r²SCAN+rVV10 predicts that Bi3TeBr7 (P3m1) has an E_exf of 11.6 meV/Å^2, an exfoliation energy E_exf of 63 meV atom⁻¹ and a vacuum level difference between the two sides of the monolayer of 0.28 eV.
r²SCAN with HSE06 band edges predicts that substitutional Al on the Ge site in CaGe(BO3)2 (R-3) (remark: further charges may be stable) has a photoluminescence linewidth at 300 K for recombination of a conduction-band electron with the defect in charge state 0 of 0.86 eV.